Computed values

r2SCAN meta-GGA run on GdThSi4 [P6/mmm] finished: net moment = 0.00 μB per atom